Computed values

| Crystal | Space group | Case | Method | Remark | Surface energy [J/m2] |
|---|---|---|---|---|---|
| Ni3Nb2Si Laves phase | - | (10-10) surface plane, 8.3-Å-thick slab | vdW-DF3-opt2 | doubtful: it includes the strain energy of another functional's geometry | 2.69 |
| AuCs3Ge4 | Pmmn | (100) surface plane, 17.8-Å-thick slab | DFT-PBEsol | - | 0.28 |
| Ni2PdP | Cmcm | (001) surface plane, 9.7-Å-thick slab | DFT-HSE06 | doubtful: it includes the strain energy of another functional's geometry | 1.89 |
| V2Sc | I4/mmm | (110) surface plane, 11.2-Å-thick slab | SevenNet-l3i5 (machine-learned potential) | - | 1.64 |
| Al2AuAgO4 | P-6m2 | (11-20) surface plane, 4.3-Å-thick slab | DFT-PBEsol | - | 1.48 |
| RhIn2 | Fm-3m | (111) surface, 10.9 Å film | mBEEF | doubtful: it includes the strain energy of another functional's geometry | 0.81 |
| tetragonal calcium chloride | - | (101) surface plane, 10.4-Å-thick slab | vdW-DF | doubtful: the cells may differ in a second way, such as a distortion that only some of them made, so their differences needn't come from the stated change | 0.41 |
| CdZn3Se2Te2 | Cm | (010) surface, 8.4 Å film | DFT-PBEsol | - | 0.28 |
| RuTi4 | R-3m | (11-20) surface plane, 4.4-Å-thick slab | PET-OMat-S (machine-learned potential) | - | 1.83 |
| Hf3SiN | Cmcm | (110) surface, 9.6 Å film | DFT-r2SCAN | - | 2.41 |
| Au6Pd2Ta | C2/m | (100) surface plane, 11.7-Å-thick slab | DFT-r2SCAN | - | 1.05 |
| PdY2Se | R-3m | (11-20) surface plane, 3.9-Å-thick slab | SevenNet-l3i5 (machine-learned potential) | - | 0.71 |
| Cu2CaBaSi2 | P-3m1 | (11-20) surface plane, 6.1-Å-thick slab | vdW-DF3-opt1 | doubtful: it includes the strain energy of another functional's geometry | 1.07 |
| Nb8Co | I4/mmm | (100) surface, 14.4 Å film | DFT-HSE06 | doubtful: it includes the strain energy of another functional's geometry | 2.02 |
| Al3V5 | I-4m2 | (100) surface plane, 3.7-Å-thick slab | DFT-PBEsol | - | 2.36 |
| In3AgAu2Ca3 | P-62m | (10-10) surface plane, 6.8-Å-thick slab | r²SCAN+SOC | doubtful: it includes the strain energy of another functional's geometry | 0.95 |